First-principles data

Compound & Case & Method & Remark & Highest occupied level of the slab relative to the vacuum level before reaction [eV] & Lowest unoccupied orbital energy of the initial slab on the absolute vacuum scale [eV] & Highest occupied eigenvalue of the reacted slab, referenced to the vacuum level, with no gas-phase products present [eV] & Bottom of the slab's unoccupied states relative to vacuum at the end of the step, with any evolved gas removed [eV] \\
\hline
silicon (100) surface in the 2×1 reconstruction with one hydrogen atom at each end of every dimer & etch step (*O)(*Si)(*SiH)SiF + HF(g) + H2O(g) → (*O)(*SiH)SiF2 + *SiH + H2O(g) (HF breaking the Si-Si back bond, with H2O as the proton's relay; O inserted in one of its back bonds), periodic slab with a lateral area of 1.18 nm² & r²SCAN+rVV10 & its k-points omit Γ, so the gap may be too wide & -5.55 & -3.70 & -5.65 & -3.76 \\